gaseous SnBr2, name: tin dibromide by binary-encounter-Bethe (BEB) theory on Hartree-Fock orbitals with an ωB97M-V threshold (remark: not checked against measurements) => peak total electron-impact ionization cross section 12.2 Å², electron energy at the peak of the ionization cross section 57 eV
the reaction CH3NH2* → CH3NH* + H* on Al/Rh-terminated RhAl(110) by RPBE//rev-vdW-DF2 (remark: not checked against measurements) => reaction energy (each species adsorbed separately) 0.19 eV